Calculated properties

Compound  Space group  Method  Remark  Result
cubic LiScAuAl  F-43m, #216  DFT-PBEsol  -  orientationally averaged effective hole mass (harmonic average) 0.426 mₑ; shear modulus (VRH average) 62.72 GPa; Young's modulus E in the Hill approximation 155.5 GPa; C11 148.2 GPa; C12 75.45 GPa
monoclinic K2ThSnS4  P2/m, #10  r2SCAN+SOC  -  orientationally averaged effective hole mass (harmonic average) 0.596 mₑ
rhombohedral LiLu2NbO6  R3, #146  DFT-PBEsol  doubtful  orientationally averaged effective hole mass (harmonic average) 2.143 mₑ
hexagonal KAlSi  P-6m2, #187  GAM  -  orientationally averaged effective hole mass (harmonic average) 0.528 mₑ; shear modulus (VRH average) 23.64 GPa; Young's modulus E in the Hill approximation 57.55 GPa; C11 115.2 GPa; C12 33.04 GPa
K2Pt3Se4  Fmmm  DFT-r2SCAN  -  orientationally averaged effective hole mass (harmonic average) 0.593 mₑ
tetragonal BeAg2SnSe4  I-4, #82  DFT-PBEsol  -  orientationally averaged effective hole mass (harmonic average) 0.183 mₑ; shear modulus (VRH average) 18.70 GPa; Young's modulus E in the Hill approximation 50.80 GPa; C11 78.66 GPa; C12 53.58 GPa
tetragonal BaSrW2O8  I-4, #82  DFT-PBEsol  -  orientationally averaged effective hole mass (harmonic average) 2.592 mₑ; shear modulus (VRH average) 28.45 GPa; Young's modulus E in the Hill approximation 74.68 GPa; maximum zone-centre phonon frequency ω_max of the modelled cell 920.0 1/cm; excess enthalpy over a mechanical mixture of I41/a BaWO4 and I41/a SrWO4 8.730 meV atom⁻¹; Poisson's ratio (Hill) 0.312
monoclinic CaGa2SiP3N  Cm, #8  DFT-r2SCAN  doubtful  orientationally averaged effective hole mass (harmonic average) 0.636 mₑ